First-principles data

- spinel Y2MgSe4: diffusion Monte Carlo on cohesion (with LDA's fixed nodes) E_coh (DMC) 4.94 eV per atom
- ilmenite NaSbO3 (space group R-3): diffusion Monte Carlo on cohesion (with LDA's fixed nodes) E_coh (DMC) 4.32 eV per atom
- SrIBr2 (space group C2/m): diffusion Monte Carlo on cohesion (with LDA's fixed nodes) E_coh (DMC) 3.29 eV per atom
- S (space group R-3): diffusion Monte Carlo on cohesion (with LDA's fixed nodes) E_coh (DMC) 2.79 eV per atom [expt.: S (Fddd): cohesive energy = 277 kJ/mol, or 2.87 eV per atom (sublimation energy)]
- wolframite-type ZnWO4: diffusion Monte Carlo on cohesion (with LDA's fixed nodes) E_coh (DMC) 5.39 eV per atom
- LiAlGeSe4 (space group I-4): diffusion Monte Carlo on cohesion (with LDA's fixed nodes) E_coh (DMC) 3.64 eV per atom
- Si2N3H (space group Cmc21): diffusion Monte Carlo on cohesion (with LDA's fixed nodes) E_coh (DMC) 5.48 eV per atom
- NaBa2IO6 (space group Fm-3m): diffusion Monte Carlo on cohesion (with LDA's fixed nodes) E_coh (DMC) 4.21 eV per atom
- Al2GeSe (space group I-42d): diffusion Monte Carlo on cohesion (with LDA's fixed nodes) E_coh (DMC) 3.80 eV per atom
- barium strontium aluminum oxide (BaSrAl4O8) (space group P21): diffusion Monte Carlo on cohesion (with LDA's fixed nodes) E_coh (DMC) 6.22 eV per atom
- Ca4N2BrF (space group R-3m): diffusion Monte Carlo on cohesion (with LDA's fixed nodes) E_coh (DMC) 4.33 eV per atom
- SrCa2O3 (space group Immm): diffusion Monte Carlo on cohesion (with LDA's fixed nodes) E_coh (DMC) 5.40 eV per atom